DFT results

| Compound | Space group | Case | Theory | Remark | Result |
|---|---|---|---|---|---|
| Ga2PSb | P-4m2 | +3% (001) biaxial strain | DFT (PBEsol) | - | strain normal to the (001) plane -2.702 % |
| ScCu2GaO4 | P312 | - | DFT (PBEsol) | - | volume 11.8 Å³/atom |
| Hf3Zr2S3Se7 | P3m1 | -0.75% (0001) biaxial strain | MACE-MPA-0+D3(BJ) (machine-learned potential) | - | volume 23.2 Å³/atom |
| Co5Cu | P-3m1 | - | MEAM (force field) | without LO-TO splitting | highest zone-center phonon 266 cm-1 |